Calculated properties

We ran r²SCAN+rVV10 on Li2VSe2 (space group P-4m2) (remark: doubtful: it includes the strain energy of another functional's geometry) and found that its formation energy per atom is -1.04 eV/atom.

When AlB5N4P2 (space group P3m1) is calculated with DFT-LDA, the electron effective mass m* is 0.82 mₑ.

Measurements on SnO2 (P42/mnm) find a shear modulus of 101.7 GPa and a Young's modulus of 230 GPa (typical, dense ceramic). When rutile SnO₂ is calculated with DFT-LDA, the isotropic shear modulus μ (Hill approximation) is 92.52 GPa and the VRH-averaged elastic modulus E is 241.6 GPa.

In the lab, CoSi2 (Fm-3m) shows a Young's modulus of 160 GPa, a C11 of 225 GPa (single crystal, 298 K, ultrasonic) and a C12 of 138 GPa (single crystal, 298 K, ultrasonic). When CaF2-type CoSi₂ is calculated with GGA-PBE, the density of states N(E) averaged over approximately EF ± 0.2 eV is 0.357 states/eV per atom, the mean carrier speed at the Fermi energy is 7.255 10⁵ m/s, the isotropic shear modulus μ (Hill approximation) is 65.67 GPa, the VRH-averaged elastic modulus E is 174.9 GPa, the single-crystal elastic constant C11 is 234.2 GPa and the single-crystal elastic constant C12 is 142.3 GPa.

When PbMoO₃Se (space group Amm2, no. 38) is calculated with MACE-MPA-0 (machine-learned potential), the wavenumber of the lowest-lying optical phonon at the Brillouin zone centre (negative if imaginary) is -75.92 cm^-1.

When sodium lanthanum zirconium oxide (NaLaZr₂O₆) (space group I4̄2m, no. 121) (+3% isotropic strain within the (001) plane) is calculated with SevenNet-0 (machine-learned potential), the energy difference ΔE with respect to the unstrained lattice is 19.14 meV atom⁻¹ and the mean in-plane stress (negative in compression) is 7.030 GPa.

We ran PBE+U on europium neodymium carbide (EuNdC₅) (space group C2/c, no. 15) and found that its unit-cell edge length a is 15.41 Å, its cell parameter along the b axis is 7.385 Å, its unit-cell parameter c is 8.156 Å and its conventional unit-cell parameter β is 114.9 °.

When calcium boride (CaB₆) (space group Pm3̄m, no. 221) (uniaxially strained by -2.25% along [001]) is calculated with DFT-LDA, the energy difference ΔE with respect to the unstrained lattice is 7.346 meV atom⁻¹ and the uniaxial tensile stress (negative in compression) is -10.85 GPa.

When CoPdGeSi (space group P4mm, no. 99) is calculated with rev-vdW-DF2, the atomic volume is 13.5 A^3/atom.

We ran GGA-PBE on CoNiGe2 (space group Pmn21) (+2% biaxial strain in the (001) plane) and found that its longest Ni bond length in the first coordination shell is 2.849 Å and its perpendicular strain ε⊥ along the (001) normal is -2.125 %.

When MnSe (space group P63/mmc) is calculated with MS2 (remark: not the ground state), the net magnetization is 2.48 μ_B/atom.

Measurements on GaSb (F-43m) find a formation enthalpy of -43.9 kJ/mol (298 K). We ran r²SCAN on cubic GaSb and found that its formation energy per atom is -0.23 eV/atom.

We ran DFT-LDA on platinum manganese selenide (Pt₂MnSe₃) (space group P3̄m1, no. 164) and found that its density of states N(E) averaged over approximately EF ± 0.4 eV is 0.353 states/eV per atom, its spin polarization around the Fermi energy is -40.02 % and its largest local spin magnetic moment μ_spin is 3.920 μB.

We ran r²SCAN on ordered Mg₀.₅Zn₀.₅O (space group Pmc2₁, no. 26) and found that its incompressibility is 137 GPa.

When PbHgSeTe (space group R3m, no. 160) (P = 1 GPa) is calculated with r²SCAN, the relative volume variation is -5.349 %.

As measured, unstrained SiC (3C, F-43m) has a smallest direct gap of 6.0 eV (298 K). We ran HSE on 27R-SiC (uniaxially strained by +4.5% along [0001]) and found that its calculated minimum direct band gap is 4.112 eV.

We ran SevenNet-l3i5 (machine-learned potential) on ordered K₀.₅Na₀.₅ZnF₃ (space group Fm3̄m, no. 225) (uniaxially strained by +3% along [001]) and found that its energy difference ΔE with respect to the unstrained lattice is 3.621 meV atom⁻¹ and its uniaxial tensile stress (negative in compression) is 2.720 GPa.

We ran SCAN on intermetallic Ti₄IrAg₃ (space group P4/mmm, no. 123) (in the unit cell of Ti₄IrCu₃) and found that its density of states N(E) averaged over approximately EF ± 0.2 eV is 1.059 states/eV per atom.

We ran PET-OMAD-S (machine-learned potential) on GePb₃C₃Sn (space group R3m, no. 160) and found that its atomic volume is 20.4 A^3/atom.

When yttrium scandium indium nitride (YSc₂In₂N₅) (space group Cm, no. 8) is calculated with DFT-LDA, the calculated minimum direct band gap is 1.304 eV.

As measured, unstrained CsI (Pm-3m) has a density of 4.52 g/cm³ (single crystal, 293 K). When rock salt CsI (-3% isotropic strain within the (001) plane) is calculated with GGA-PBEsol, the density is 4.080 g/cm³, the average nearest-neighbor distance ⟨dNN⟩ is 3.707 Å, the shortest Cs nearest-neighbour distance is 3.707 Å, the longest Cs bond length in the first coordination shell is 3.846 Å and the perpendicular strain ε⊥ along the (001) normal is 0.638 %.

When CaMnSiO₄ (space group Pnma, no. 62) is calculated with r²SCAN, the net magnetization is 0.00 μ_B/atom.

When Ga2AlP3 (space group I-4m2) is calculated with GGA-PBE, the atomic volume is 20.9 A^3/atom.

When VSnSe2S2 (space group P3m1) (-3% uniaxial strain along [1-100]) is calculated with PBE+D3(BJ), the density of states N(E) averaged over approximately EF ± 0.2 eV is 0.327 states/eV per atom, the spin polarization around the Fermi energy is 73.63 %, the largest local spin magnetic moment μ_spin is 1.163 μB, the energy difference ΔE with respect to the unstrained lattice is 5.701 meV atom⁻¹ and the uniaxial tensile stress (negative in compression) is -2.869 GPa.